According to DFT (r2SCAN), F at the (21-31) twin boundary in hcp Ru (one solute atom per 0.93 nm²) (remark: only its sign was checked against measurements; the host has moments that may be an artifact) has a solute-induced change in the work of separation per solute atom in the Rice-Wang model, lowest-energy site on either fracture surface (negative = embrittling) of -3.45 eV and a change in ideal work of separation per area, solute in its most stable free-surface site on either side of -0.59 J/m^2. At the ωB97M-V//ωB97X-D3(BJ) level, the gas-phase conversion of SiCl2(NH2)2 to SiCl(NH2)3 via protonolysis by NH3 with release of HCl (remark: this method missed its lab check on activation energies; the saddle lies below the separated products) shows a ΔH‡(298 K) relative to separated reactants on the singlet surface of 6.9 kJ mol⁻¹.